{"formula": "second transition state in the aqueous cleavage of the Hf-N bond of HfF3-NHHf(OH)3 (a cluster model of the oxidised surface of a nitride of Hf) by F⁻", "case": "3 further explicit waters, etchant at 1 mol/L, a path on which the metal first binds the new group; at this point: Hf-N breaks", "xc": "ωB97M-V/SMD//B3LYP-D4", "Wiberg bond order between the central Hf and the leaving N": 0.07, "IAO partial charge of the central Hf [e]": 1.85, "net atomic charge of the leaving N from IAO population analysis [e]": -1.00}